Computed values

formula, system, functional, remark, avg. bond length of surface N (CN = 3) [Å], average Bader charge of surface N_3c [e], avg. bond length of surface N (CN = 4) [Å], average Bader charge of surface N_4c [e], avg. bond length of surface O (CN = 2) [Å], average Bader charge of surface O_2c [e]
"a free-standing (10-10) film of 12 cation layers cut from α (corundum, R-3c) Al2O3", "indexed on a 4.8 × 4.8 × 13.0 Å cell, with 2 × (3 O replaced by 2 N) on each face per 62 Å² cell", r2SCAN+rVV10, not checked against measurements, 1.81, -2.30, 1.93, -2.37, 1.73, -1.62